{"compound": "a-O₀.₅₇₁₄Al₀.₂₈₅₇Mg₀.₁₄₂₉", "system": "substitutional chromium impurity at the magnesium site, site-averaged", "method": "HSE06", "remark": "this method missed its lab check; a learned potential made the glass; only 1 of 6 sites gave a value", "vertical transition level (+2 → +3) relative to the valence band maximum [eV]": -1.48, "unrelaxed charge transition level, energy below E_CBM, +2 → +3 in the +2 geometry [eV]": 6.48}
{"compound": "a-Si₀.₄N₀.₄O₀.₂", "system": "oxygen vacancy, site-averaged", "method": "HSE06", "remark": "this method missed its lab check in oxides; a learned potential made the glass; only 6 of 12 sites gave a value", "vertical transition level (+1 → +2) relative to the valence band maximum [eV]": -0.50}
{"compound": "a-O₀.₆La₀.₄", "system": "substitutional copper impurity at the lanthanum site, site-averaged", "method": "HSE06", "remark": "this method missed its lab check; a learned potential made the glass; only 1 of 4 sites gave a value", "vertical transition level (-1 → 0) relative to the valence band maximum [eV]": -0.11, "unrelaxed charge transition level, energy below E_CBM, -1 → 0 in the -1 geometry [eV]": 5.03}
{"compound": "a-N-Si (42.9 at.% Si, balance N)", "system": "interstitial gold atom, site-averaged", "method": "HSE06", "remark": "this method missed its lab check in oxides; a learned potential made the glass; only 3 of 6 sites gave a value", "vertical transition level (+3 → +2) relative to the valence band maximum [eV]": 0.44, "unrelaxed charge transition level, energy below E_CBM, +3 → +2 in the +3 geometry [eV]": 3.72}
{"compound": "amorphous HfO2", "system": "Pd on Hf's site, mean over sites", "method": "HSE06", "remark": "this method missed its lab check; a learned potential made the glass", "vertical transition level (-3 → -2) relative to the valence band maximum [eV]": 1.94, "unrelaxed charge transition level, energy below E_CBM, -3 → -2 in the -3 geometry [eV]": 3.68, "vertical transition level (-4 → -3) relative to the valence band maximum [eV]": 2.30, "unrelaxed charge transition level, energy below E_CBM, -4 → -3 in the -4 geometry [eV]": 3.32}
{"compound": "a-O₀.₆₆₆₇Si₀.₃₃₃₃", "system": "substitutional silver impurity at the silicon site, site-averaged", "method": "HSE06", "remark": "this method missed its lab check; a learned potential made the glass; HSE06 spreads holes too much in silica", "vertical transition level (0 → -1) relative to the valence band maximum [eV]": 3.63, "unrelaxed charge transition level, energy below E_CBM, 0 → -1 in the 0 geometry [eV]": 3.86}
{"compound": "a-O₀.₆₆₆₇Zr₀.₃₃₃₃", "system": "substitutional chromium impurity at the zirconium site, site-averaged", "method": "HSE06", "remark": "this method missed its lab check; a learned potential made the glass", "vertical transition level (0 → +1) relative to the valence band maximum [eV]": 0.07, "unrelaxed charge transition level, energy below E_CBM, 0 → +1 in the 0 geometry [eV]": 5.11, "vertical transition level (0 → -1) relative to the valence band maximum [eV]": 3.29, "unrelaxed charge transition level, energy below E_CBM, 0 → -1 in the 0 geometry [eV]": 1.91}
{"compound": "amorphous SnO2", "system": "Ni on Sn's site, mean over sites", "method": "HSE06", "remark": "this method missed its lab check; a learned potential made the glass; often inside a band", "vertical transition level (-1 → -2) relative to the valence band maximum [eV]": 2.93, "unrelaxed charge transition level, energy below E_CBM, -1 → -2 in the -1 geometry [eV]": -0.62}
{"compound": "amorphous LaAlO3", "system": "interstitial Au, mean over sites", "method": "HSE06", "remark": "this method missed its lab check; a learned potential made the glass; only 3 of 6 sites gave a value; often inside a band", "vertical transition level (+2 → +3) relative to the valence band maximum [eV]": -0.46, "unrelaxed charge transition level, energy below E_CBM, +2 → +3 in the +2 geometry [eV]": 5.66}
{"compound": "a-O₀.₅₇₁₄In₀.₁₄₂₉Ga₀.₁₄₂₉Zn₀.₁₄₂₉", "system": "substitutional chromium impurity at the indium site, site-averaged", "method": "HSE06", "remark": "this method missed its lab check; a learned potential made the glass; only 3 of 6 sites gave a value; often inside a band", "vertical transition level (+2 → +3) relative to the valence band maximum [eV]": -0.57}
{"compound": "amorphous Hf2Si2O5N2", "system": "Ru on Hf's site, mean over sites", "method": "HSE06", "remark": "this method missed its lab check in oxides; a learned potential made the glass; only 1 of 6 sites gave a value", "vertical transition level (+2 → +1) relative to the valence band maximum [eV]": 1.26, "unrelaxed charge transition level, energy below E_CBM, +2 → +1 in the +2 geometry [eV]": 3.04}
{"compound": "amorphous HfSiO4", "system": "Ni on Si's site, mean over sites", "method": "HSE06", "remark": "this method missed its lab check; a learned potential made the glass; only 3 of 6 sites gave a value; often inside a band", "vertical transition level (-2 → -3) relative to the valence band maximum [eV]": 6.89, "unrelaxed charge transition level, energy below E_CBM, -2 → -3 in the -2 geometry [eV]": -0.94}
{"compound": "amorphous Ta2O5", "system": "Cr on Ta's site, mean over sites", "method": "HSE06", "remark": "this method missed its lab check; a learned potential made the glass; often inside a band", "vertical transition level (0 → +1) relative to the valence band maximum [eV]": 0.04}
{"compound": "a-O₀.₆₆₆₇Ti₀.₃₃₃₃", "system": "substitutional nickel impurity at the titanium site, site-averaged", "method": "HSE06", "remark": "this method missed its lab check; a learned potential made the glass", "vertical transition level (-1 → -2) relative to the valence band maximum [eV]": 2.88, "unrelaxed charge transition level, energy below E_CBM, -1 → -2 in the -1 geometry [eV]": 1.36}
{"compound": "amorphous Si4O5N2", "system": "interstitial Ni, mean over sites", "method": "HSE06", "remark": "this method missed its lab check in oxides; a learned potential made the glass; HSE06 spreads holes too much in silica", "vertical transition level (+1 → 0) relative to the valence band maximum [eV]": 4.91, "unrelaxed charge transition level, energy below E_CBM, +1 → 0 in the +1 geometry [eV]": 0.61}
{"compound": "amorphous GeO2", "system": "interstitial C, mean over sites", "method": "HSE06", "remark": "this method missed its lab check; a learned potential made the glass", "vertical transition level (+1 → 0) relative to the valence band maximum [eV]": 3.44, "unrelaxed charge transition level, energy below E_CBM, +1 → 0 in the +1 geometry [eV]": 1.77, "vertical transition level (0 → +1) relative to the valence band maximum [eV]": 0.99, "unrelaxed charge transition level, energy below E_CBM, 0 → +1 in the 0 geometry [eV]": 4.24}
{"compound": "amorphous In2O3", "system": "N on O's site, mean over sites", "method": "HSE06", "remark": "this method missed its lab check; a learned potential made the glass; often inside a band", "vertical transition level (0 → -1) relative to the valence band maximum [eV]": 2.65, "unrelaxed charge transition level, energy below E_CBM, 0 → -1 in the 0 geometry [eV]": -0.55}